First-principles data

Hf24Si15Sb (Imm2, orthorhombic) | r2SCAN | bulk elastic modulus: 148 GPa
(10-12)-oriented YAl2Si2 surface (P-3m1, trigonal) | r2SCAN | WF: 4.26 eV
FeGe3S8F48 (C2/m, monoclinic) | r2SCAN+rVV10 | formation enthalpy: -2.06 eV per atom
(110)-oriented Nb2H surface (C222, orthorhombic) | r2SCAN+rVV10 | WF: 4.24 eV
TbCu3Te3 (Pnnm) | r2SCAN | elastic shear modulus: 33 GPa | Young's modulus: 82 GPa
Ag18CuN6Se5O18 (P3, trigonal) | r2SCAN | cohesive energy (E_coh): 3.10 eV per atom
VCo2B4 (Immm), (112) surface, no spin | r2SCAN | surface formation energy: 2.58 J/m²
LaAu3 (P63/mmc), (10-10) surface, slab: large | RPBE | hydrogen adsorption energy calculated with the RPBE functional: 0.096 eV | CO adsorption energy (RPBE): -0.28 eV | relative adsorption energy E_ad(H) − E_ad(CO) at the RPBE level: 0.38 eV
xenotime-type lutetium arsenate | HSE06 | formation enthalpy: -2.46 eV per atom
BaNi3As2 (C2/m), (001) surface, no spin | r2SCAN | surface formation energy: 0.72 J/m²
(111)-oriented TiW surface (Cmmm, orthorhombic) | RPBE | oxygen adsorption energy calculated with the RPBE functional: -2.21 eV | carbon adsorption energy calculated with the RPBE functional: 0.53 eV | ΔE_C* − ΔE_O* (RPBE): 2.74 eV
Ba4ZrN4 (P-1) | r2SCAN | volume per atom: 22.6 Å³/atom
Al2SiS (I-42d, tetragonal) | the study of doping limits (r2SCAN, against HSE06's band edges) | depth of the n-type pinning level below the bottom of the conduction band: -0.22 eV | E_F − E_V at the p-type doping limit: 0.63 eV | max(n-type doping limit below CBM, p-type doping limit above VBM): 0.63 eV
La3BiO6 (R-3, rhombohedral), ISPIN = 1 | r2SCANh | calculated smallest direct band-gap energy E_g,dir: 3.86 eV | ρ: 6.64 g/cm³
Sc6S5 (C2/m, monoclinic) | r2SCAN | ρ: 3.48 g/cm³ | energy relative to competing phases: 4 meV atom⁻¹ | cohesive energy (E_coh): 5.47 eV per atom | DOS at E_F: 0.44 per eV per atom
ZrZn8Ge3Si4P16 (I-4), (103) surface | r2SCAN (remark: may be polar) | surface formation energy: 1.06 J/m²